{"formula": "ZrB2", "sg": "P6/mmm", "case": "V migration by the interstitial mechanism", "xc": "RPBE on r2SCAN geometries", "remark": "not checked against measurements; may not be converged with the cell's size", "highest saddle-point energy along the V diffusion path relative to bulk V [eV]": 10.88}
{"formula": "Ta", "sg": "P42/mnm, tetragonal", "case": "migration of the Ni interstitial", "xc": "RPBE on r2SCAN geometries", "remark": "not checked against measurements; a lower path may be missing", "highest saddle-point energy along the Ni diffusion path relative to bulk Ni [eV]": 2.37}
{"formula": "Hf", "sg": "P63/mmc, hexagonal", "case": "migration of the Rh interstitial", "xc": "PBEsol on r2SCAN geometries", "remark": "not checked against measurements", "highest saddle-point energy along the Rh diffusion path relative to bulk Rh [eV]": 1.36}
{"formula": "Nb", "sg": "Im-3m", "case": "Li migration by the interstitial mechanism", "xc": "RPBE on r2SCAN geometries", "remark": "not checked against measurements", "highest saddle-point energy along the Li diffusion path relative to bulk Li [eV]": 3.41}
{"formula": "Zr", "sg": "P63/mmc, hexagonal", "case": "migration of the Ir interstitial", "xc": "r2SCAN", "remark": "not checked against measurements; a lower path may be missing", "highest saddle-point energy along the Ir diffusion path relative to bulk Ir [eV]": 0.34}
{"formula": "MoSi2", "sg": "I4/mmm, tetragonal", "case": "migration of the Mg interstitial", "xc": "RPBE on r2SCAN geometries", "remark": "not checked against measurements; may not be converged with the cell's size", "highest saddle-point energy along the Mg diffusion path relative to bulk Mg [eV]": 7.53}
{"formula": "TaN", "sg": "P-62m", "case": "Rh migration by the interstitial mechanism", "xc": "optB86b-vdW on r2SCAN geometries", "remark": "not checked against measurements; may not be converged with the cell's size", "highest saddle-point energy along the Rh diffusion path relative to bulk Rh [eV]": 9.46}
{"formula": "Ti", "sg": "P63/mmc", "case": "Zn migration by the interstitial mechanism", "xc": "PBEsol on r2SCAN geometries", "remark": "not checked against measurements", "highest saddle-point energy along the Zn diffusion path relative to bulk Zn [eV]": 2.38, "ΔE (true interstitial − most stable form, on a host atom's site) [eV]": 0.48}